formula & system & theory & remark & log10 of the unblocked reaction probability per gas-surface encounter at 300 °C (no blocking by the layer) \\
\hline
the reaction HI* → H* + I* on Ir(111) precovered with 1.9 (MeCp) per nm² & 1.61 nm² cell & harmonic transition-state theory on r2SCAN+rVV10//rev-vdW-DF2 & the same calculation in rev-vdW-DF2 missed its lab check on clean surfaces' barriers; any barrier to entering the layer is left out; the saddle is mainly another motion than the bond's breaking & 0.0 \\